Calculated properties

Formula; Space group; Case; Method; Remark; Result
tetragonal BaPtGe3 (barium platinum germanide); I4mm, No. 107; -; r²SCAN; -; "logarithmic mean energy of the phonons that couple in r2SCAN 14.2 meV; London penetration depth without defects in r2SCAN 50 nm; coherence length without defects in r2SCAN 2853 nm; product of λ and the phonons' mean square energy in r2SCAN 107 meV²"
orthorhombic Mg2ZnSeS2; Cmc21, No. 36; -; AMSET without the carriers' screening of phonons (r²SCAN's bands fitted to HSE06's, with spin-orbit coupling); -; "mobility of electrons at 900 K by AMSET 33 cm²/(V s); peak power factor with electrons at 900 K by AMSET 3.8 μW/(cm K²); Seebeck coefficient with 10¹⁹ electrons per cm³ at 900 K by AMSET -253 μV/K; peak figure of merit with electrons at 900 K for an assumed lattice 0.27; mobility of electrons at 900 K by AMSET along the second-best axis 34 cm²/(V s); rate at which polar phonons scatter electrons in the pure crystal at 900 K 202.3 per ps"
1:2 ordered perovskite Ba3MgTa2O9; -; -; r²SCANh; -; magnetic moment 0.00 μB/atom
orthorhombic LiBa2AlGe2 (lithium barium aluminum germanide); Ibam, No. 72; -; r²SCAN+rVV10; -; "free path beyond which half of the heat is carried at 300 K by the Boltzmann equation in r2SCAN 33.3 nm; share of the heat-carrying phonons' scattering that is by four-phonon collisions at 300 K by the Boltzmann equation in r2SCAN 5.0 %"
CePtSi2; Cmcm; (111) surface; r²SCAN; -; work function 4.05 eV
orthorhombic BiSeCl; Pnma, No. 62; -; r²SCAN+rVV10; -; volume 26.6 Å³/atom
chalcopyrite MgSiAs2 (110) surface; -; -; r²SCAN; -; ionization potential 5.46 eV
cubic MgCd3Se4 (magnesium cadmium selenide); P-43m, No. 215; -; an optimally tuned hybrid (PBE-based, with a spin-orbit correction); -; calculated excess of the least direct gap over the band gap, by the optimally tuned hybrid 0.00 eV
ABW-type CsFeSiO4; -; gap: HSE06, wavelength: 589, thickness: 500; r²SCAN with independent particles and HSE06's gap, where absorption reaches 1 per μm; by direct transitions alone, 0.04 eV above the indirect gap; photon energy at which absorption reaches 1 per μm 4.68 eV
rhombohedral In3Se2 (indium selenide); R-3m, No. 166; -; r²SCAN; -; bulk modulus 24 GPa
cubic MgZn7Te8 (magnesium zinc telluride); F-43m, No. 216; -; r²SCAN+rVV10; -; "shear modulus 23 GPa; Young's modulus 59 GPa"
orthorhombic intermetallic Sc5Ga2Bi2; Cmce, No. 64; -; G₀W₀@r²SCAN; -; "lifetime of electrons at 2 eV by G0W0 4.4 fs; inelastic mean free path of electrons at 2 eV by G0W0 0.69 nm; inelastic mean free path of electrons at 5 eV by G0W0 0.3 nm; lifetime of holes at 2 eV by G0W0 5.1 fs; inelastic mean free path of holes at 2 eV by G0W0 1.1 nm"
monoclinic Ca2P2Se6; P21/c, No. 14; -; r²SCAN+rVV10; -; "lattice thermal conductivity along a at 300 K by the Boltzmann equation in r2SCAN 1.18 W/(m K); lattice thermal conductivity along b at 300 K by the Boltzmann equation in r2SCAN 1.24 W/(m K); lattice thermal conductivity along c at 300 K by the Boltzmann equation in r2SCAN 1.13 W/(m K); free path beyond which half of the heat is carried at 300 K by the Boltzmann equation in r2SCAN 22.0 nm; mean lattice thermal conductivity with one isotope of each element at 300 K by the Boltzmann equation in r2SCAN 1.15 W/(m K); share of the heat-carrying phonons' scattering that is by four-phonon collisions at 300 K by the Boltzmann equation in r2SCAN 10.8 %"
triclinic Bi3Mo2SbO12; P1, No. 1; -; strained cells' levels (r²SCAN, without spin-orbit coupling); -; electrons' deformation potential 2.4 eV
NiPd3Si4; P21/m; -; r²SCAN; -; "shear modulus 70 GPa; Young's modulus 184 GPa"
tetragonal Cu2InGaTe4 (copper indium gallium telluride); I-4, No. 82; start: r²SCAN, carriers: electrons; G₀W₀@r²SCAN; -; "electron mass by G0W0, in the lightest direction 0.07 mₑ; electron mass by G0W0, in the heaviest direction 0.08 mₑ; assured density-of-states mass of the electrons by G0W0 0.07 mₑ; complexity factor of the electrons by G0W0 0.9; assured complexity factor of the electrons by G0W0 0.9"
tetragonal ZrOTe; P4/nmm, No. 129; -; r²SCAN+rVV10; -; "lattice thermal conductivity along a at 300 K by the Boltzmann equation in r2SCAN 13.61 W/(m K); lattice thermal conductivity along b at 300 K by the Boltzmann equation in r2SCAN 13.61 W/(m K); lattice thermal conductivity along c at 300 K by the Boltzmann equation in r2SCAN 2.09 W/(m K); free path beyond which half of the heat is carried at 300 K by the Boltzmann equation in r2SCAN 57.1 nm; mean lattice thermal conductivity with one isotope of each element at 300 K by the Boltzmann equation in r2SCAN 9.97 W/(m K); share of the heat-carrying phonons' scattering that is by four-phonon collisions at 300 K by the Boltzmann equation in r2SCAN 3.8 %"
tetragonal Dy5P4S; I4/m, No. 87; -; r²SCAN; -; formation energy -2.02 eV/atom
orthorhombic CaPdGe (calcium palladium germanide); Pnma, No. 62; -; r²SCAN; -; volume 19.8 Å³/atom
In3Te; Imma; -; r²SCAN+rVV10; -; magnetic moment 0.00 μB/atom
monoclinic intermetallic Ba2In2Bi3; C2/m, No. 12; -; G₀W₀@r²SCAN; -; "lifetime of electrons at 2 eV by G0W0 8.6 fs; inelastic mean free path of electrons at 2 eV by G0W0 2.4 nm; inelastic mean free path of electrons at 5 eV by G0W0 0.7 nm; lifetime of holes at 2 eV by G0W0 5.4 fs; inelastic mean free path of holes at 2 eV by G0W0 1.2 nm"
orthorhombic SmPdGe (samarium palladium germanide); Pnma, No. 62; -; r²SCAN; 4f moments left out; magnetic moment 0.00 μB/atom
Ni3Sn-type Ti3In; -; -; r²SCAN, from the optical spectrum; -; plasma energy of the free electrons 1.73 eV
hexagonal intermetallic RbPd2Tl9; P6/mmm, No. 191; -; r²SCAN, intrinsic part, bands filled at 300 K; -; "spin Hall conductivity in r2SCAN with the spin along its own flow 277 ħ/e S/cm; spin Hall conductivity in r2SCAN -398 ħ/e S/cm"